## MgIn2SeS3 [P1], +3.6% uniaxial strain along [100]
r2SCAN meta-GGA results
volume: 26.6 Å³/atom

## In2Ga3BSb6 [Pmm2]
AM05 results
volume: 28.7 Å³/atom